Calculated properties

| Crystal | Method | Theoretical smallest direct gap [eV] | Median photon energy of the optical transitions [eV] |
|---|---|---|---|
| double perovskite tricalcium tungstate | HSE06 | 4.852 | 9.639 |